Computed values

tetragonal (P4mm) PbTiO$_{3}$(001) sandwiched between RuO$_{2}$-terminated SrRuO$_{3}$(001) electrodes under short-circuit conditions, 17 cation planes thick, ending in PbO, cubic perovskite SrRuO3 strained to fit the film, abrupt single-domain model, with Ca in place of all the outermost cations at its top interface, polarized away from the top interface, at the interface that the polarization points toward by r2SCAN+rVV10 (remark: not checked against measurements) => areal density of contacts from the film's O to the electrode's Ru 6.6 per nm², shortest length of contacts from the film's O to the electrode's Ru 2.10 Å, mean length of contacts from the film's O to the electrode's Ru 2.10 Å, areal density of contacts from the film's Pb to the electrode's Ru 26.6 per nm², shortest length of contacts from the film's Pb to the electrode's Ru 3.29 Å, mean length of contacts from the film's Pb to the electrode's Ru 3.29 Å
a shorted capacitor of polar (Pca21) ZrO2 (111) between Ru(0001) electrodes, 8 cation planes thick, hcp Ru strained to fit the film, abrupt single-domain model, polarization counted from cubic fluorite, at the interface that the polarization points toward by r2SCAN+rVV10 (remark: not checked against measurements) => areal density of contacts from the film's O to the electrode's Ru 6.6 per nm², shortest length of contacts from the film's O to the electrode's Ru 2.03 Å, mean length of contacts from the film's O to the electrode's Ru 2.08 Å, areal density of contacts from the film's Zr to the electrode's Ru 30.6 per nm², shortest length of contacts from the film's Zr to the electrode's Ru 2.96 Å, mean length of contacts from the film's Zr to the electrode's Ru 3.36 Å